crystal; system; method; remark; shift of the vacuum level from the unmodified surface (against the potential deep in the slab) [eV]
initially bare Ge(100), with buckled dimers (p(2×2)), after adsorbing 3.1 Cl per nm²; 1.28 nm² cell; RPBE//r2SCAN+rVV10; r2SCAN+rVV10 missed its lab check on level shifts; 0.91